Computed values

Crystal; Symmetry; Case; Method; Remark; Formation energy from the elements [eV atom⁻¹]
hexagonal Zr3Nb2MoN6; P-6m2, no. 187; -; DFT-PBEsol; -; -1.4
tetragonal K2Cu2Si3C; I4mm, no. 107; -; rVV10; doubtful: it includes the strain energy of another functional's geometry; 0.6
tetragonal Ni3Fe; P4/nmm, no. 129; -; SOGGA; doubtful: it includes the strain energy of another functional's geometry; 0.0
zircon-type yttrium orthoarsenate; -; -; DFT-PBEsol; -; -2.5
monoclinic Ta2MoWSe8; Pm, no. 6; -; rev-vdW-DF2; -; -0.7
tetragonal Cs5AgBr4; I4/mmm, no. 139; -; TM; doubtful: it includes the strain energy of another functional's geometry; -1.5
monoclinic In2AlGa3P4As2; C2, no. 5; -; PET-OMAD-S (machine-learned potential); -; -0.3
cubic V6CoRh; Pm-3, no. 200; -; MS0; -; -0.3
triclinic AuGaTe3; P-1, no. 2; -; PET-OMat-S+D3(BJ) (machine-learned potential); -; -0.1
Pt5Ni4; I4/mmm; -; PET-OMat-S (machine-learned potential); -; -0.1
orthorhombic Sc3FeC4; Immm, no. 71; -; DFT-PBEsol; -; -0.5
monoclinic SrCF; C2/m, no. 12; -; SevenNet-0 (machine-learned potential); -; -2.0
trigonal PdCuSn2; P-3m1, no. 164; -; N12; doubtful: it includes the strain energy of another functional's geometry; -0.3
Zn6Te5S; P31m; -; DFT-PBEsol; -; -0.4
rhombohedral SiBiTe3; R-3, no. 148; two-dimensional structure, 1L; MS1; doubtful: it includes the strain energy of another functional's geometry; -0.1
rhombohedral Cs2InBiI6; R3, no. 146; -; DFT (LDA); doubtful; -1.2